DFT results

With HSEsol, we obtain for elpasolite cesium silver bismuth chloride a magnetic moment of 0.00 μ_B/atom.